Simulation summary

Within HSE06 ΔSCF on r2SCAN+rVV10 geometries, a surface Ge atom (bonded to 3 Ge, and to F of the adsorbate; 0.1 Å below the adsorbate-free surface's top heavy atom) beside reacted F2 (split into HF (with H from the slab, with no bond to the surface) and F (on Ge)) on dimerized Ge(100) (2×1) with a monolayer of H, one on each dimer atom (θ = 0.78 nm⁻²) (remark: a 3p hole stands in for the 3d one; other products may be lower) is found to have a binding energy E_b of the germanium 3d5/2 level with respect to the vacuum level of the surface without adsorbates (calibrated to one measured line) of 34.54 eV and a ΔBE(Ge 3d5/2) vs. the substrate peak of 0.84 eV.